Simulation summary

4H-carborundum, B–B defect pair (B(C)–B(C)), energetically preferred configuration in each charge state / HSE06 hybrid DFT (remark: not checked against measurements) / formation energy change ΔE_form at the VBM for defect charge -1 and a -1.5% hydrostatic change in cell volume: 211 meV / formation energy change ΔE_form at the VBM for defect charge -1 and a +1.5% hydrostatic change in cell volume: -210 meV / E_form(ε_biax = -2%) − E_form(ε_biax = 0), (001) plane, q = -1, EF = EV: 312 meV / E_form(ε_biax = +2%) − E_form(ε_biax = 0), (001) plane, q = -1, EF = EV: -507 meV / change in defect formation energy at -1% strain under uniaxial stress along [100] for charge state -1, most favorable orientation, Fermi level at the VBM: -72 meV / change in defect formation energy at +1% strain under uniaxial stress along [100] for charge state -1, most favorable orientation, Fermi level at the VBM: -158 meV
wurtzite GaN (P63mc), Co on Ga's site, in its lowest form at each charge / HSE06 hybrid DFT (remark: not checked against measurements) / formation energy change ΔE_form at the VBM for defect charge -1 and a -1.5% hydrostatic change in cell volume: 37 meV / formation energy change ΔE_form at the VBM for defect charge -1 and a +1.5% hydrostatic change in cell volume: -39 meV / E_form(ε_biax = -2%) − E_form(ε_biax = 0), (001) plane, q = -1, EF = EV: 2 meV / E_form(ε_biax = +2%) − E_form(ε_biax = 0), (001) plane, q = -1, EF = EV: -173 meV / change in defect formation energy at -1% strain under uniaxial stress along [100] for charge state -1, most favorable orientation, Fermi level at the VBM: -36 meV / change in defect formation energy at +1% strain under uniaxial stress along [100] for charge state -1, most favorable orientation, Fermi level at the VBM: -42 meV
elemental silicon, Ir at an interstitial site, energetically preferred configuration in each charge state / HSE06 hybrid DFT / formation energy change ΔE_form at the VBM for defect charge -1 and a -1.5% hydrostatic change in cell volume: 74 meV / formation energy change ΔE_form at the VBM for defect charge -1 and a +1.5% hydrostatic change in cell volume: -74 meV / strain-induced change in formation energy of the defect in charge state -1 with the Fermi level at the valence band maximum, most favourable orientation, (001) biaxial strain of -2%: 6 meV / strain-induced change in formation energy of the defect in charge state -1 with the Fermi level at the valence band maximum, most favourable orientation, (001) biaxial strain of +2%: -308 meV / change in defect formation energy at -1% strain under uniaxial stress along [110] for charge state -1, most favorable orientation, Fermi level at the VBM: -45 meV / change in defect formation energy at +1% strain under uniaxial stress along [110] for charge state -1, most favorable orientation, Fermi level at the VBM: -69 meV
baddeleyite-type hafnium(IV) oxide, vacancy–C defect pair (V(O)–C(O)), energetically preferred configuration in each charge state / HSE06 hybrid DFT (remark: the supercell may bias an open shell's anisotropy; not checked against measurements) / formation energy change ΔE_form at the VBM for defect charge -1 and a -1.5% hydrostatic change in cell volume: 109 meV / formation energy change ΔE_form at the VBM for defect charge -1 and a +1.5% hydrostatic change in cell volume: -80 meV / E_form(ε_biax = -2%) − E_form(ε_biax = 0), (001) plane, q = -1, EF = EV: 168 meV / E_form(ε_biax = +2%) − E_form(ε_biax = 0), (001) plane, q = -1, EF = EV: -161 meV / change in defect formation energy at -1% strain under uniaxial stress along [100], charge state -1, Fermi level at the VBM: 70 meV / change in defect formation energy at +1% strain under uniaxial stress along [100], charge state -1, Fermi level at the VBM: -67 meV
aluminium nitride, Mo replacing Al, energetically preferred configuration in each charge state / HSE06 hybrid DFT (remark: not checked against measurements) / formation energy change ΔE_form at the VBM for defect charge +1 and a -1.5% hydrostatic change in cell volume: 103 meV / formation energy change ΔE_form at the VBM for defect charge +1 and a +1.5% hydrostatic change in cell volume: -100 meV / E_form(ε_biax = -2%) − E_form(ε_biax = 0), (001) plane, q = +1, EF = EV: 160 meV / E_form(ε_biax = +2%) − E_form(ε_biax = 0), (001) plane, q = +1, EF = EV: -153 meV / change in defect formation energy at -1% strain under uniaxial stress along [100] for charge state +1, most favorable orientation, Fermi level at the VBM: 23 meV / change in defect formation energy at +1% strain under uniaxial stress along [100] for charge state +1, most favorable orientation, Fermi level at the VBM: -27 meV
alpha-quartz silicon(IV) oxide (#154), C–B defect pair (C(Si)–B(Si)), energetically preferred configuration in each charge state / HSE06 hybrid DFT (remark: the supercell may bias an open shell's anisotropy; not checked against measurements) / formation energy change ΔE_form of the defect in charge state 0 for a -1.5% hydrostatic change in cell volume: -30 meV / formation energy change ΔE_form of the defect in charge state 0 for a +1.5% hydrostatic change in cell volume: 31 meV / ΔE_form (-2% biaxial strain, (001) plane, q = 0): -148 meV / ΔE_form (+2% biaxial strain, (001) plane, q = 0): 133 meV / change in defect formation energy at -1% strain under uniaxial stress along [100] for charge state 0, most favorable orientation: -76 meV / change in defect formation energy at +1% strain under uniaxial stress along [100] for charge state 0, most favorable orientation: -12 meV